Calculated properties

Calculations on Ti3Se4 [P6_3/m] with DFT (r2SCAN) yield a maximum on-site magnetic moment of 0.60 μ_B, a volume magnetization μ_0M of 0.00 T, a magnitude of the spin polarisation P at the Fermi energy of 9 % and a ferromagnetic stabilization energy relative to the lowest competing magnetic order of -5 meV per magnetic atom. Calculations on BiNi2O4 [Fd-3m] with DFT (r2SCAN) yield an average volume per atom of 11.9 Å3/atom. Calculations on NaTmTe2 [R-3m] with DFT-PBEsol yield a Hubbard-I promotion energy of an f electron into empty conduction states of 6.1 eV. Calculations on orthorhombic germanium monosulfide [Pnma] with r2SCAN+D4 yield an elongation of the Wulff shape of 1.21, a flatness of the equilibrium crystal habit of 1.46, a surface area fraction of the dominant form on the equilibrium crystal shape of 32 %, a weighted surface energy of the Wulff shape of 0.32 J/m2, a formation energy of a 5 nm nanoparticle of -0.227 eV per atom and a sphericity (Wulff construction) of 0.88.